DFT results

Compound, Space group, Case, Functional, E_vac − E_VBM [eV]
InAl3Sb4, P3m1, (11-20) surface plane, r2SCAN+rVV10, 5.10